Calculated properties

Crystal & Case & Functional & Remark & Segregation energy from a substitutional site in bulk RuAl (negative if bound) (most stable site) [eV] \\
\hline
Al_Ru at the Σ5 (310)[001] STGB of CsCl-type RuAl & one antisite atom per 0.84 nm² & r2SCAN & not checked against measurements & -0.97 \\
substitutional Mo on Al sites at the RuAl(110)/O-terminated α-quartz SiO$_2$(0001) coincidence interface & one solute atom per 1.26 nm², matched at 10:6 surface cells, rotated by 0°, SiO2 strained by 1.1% and -1% & PBEsol & not checked against measurements; an idealized interface, with no sites tried inside the SiO2; the partner has distorted; the interface was relaxed in a higher electronic state & 0.41 \\